First-principles data

Calculations on a H–C defect pair (Hᵢ–C_O) in sapphire (aluminum oxide) (charge +1, atom: Al with 5 O at 1.83 to 2.01 Å, 1 H at 1.89 Å and 1 C at 2.10 Å, 1.9 Å from the defect) with r2SCAN ΔSCF (remark: such values missed their lab check, which had only other elements) yield a core-level Al 2p binding-energy shift (relative to the perfect crystal) of 0.12 eV, an initial-state part of the Al 2p shift (relative to the perfect crystal) of 0.32 eV and a final-state (screening) part of the Al 2p shift (relative to the perfect crystal) of -0.20 eV. Calculations on Si substituting for N (Si_N) in aluminum nitride (charge -1, atom: Al with 3 N at 1.89 to 1.90 Å and 1 Si at 2.19 Å, 2.2 Å from the defect) with PBEsol ΔSCF on r2SCAN geometries (remark: such values missed their lab check, which had only other elements) yield a core-level Al 2p binding-energy shift (relative to the perfect crystal) of -1.44 eV.